Simulation summary

[optB88-vdW] Cu₂In (No. 139) (remark: doubtful): energy relative to the Fd3̄m phase = 88.72 meV atom⁻¹
[r²SCAN] Mg₂SnO₄ (No. 55): energy relative to the Fd3̄m phase = 8.18 meV atom⁻¹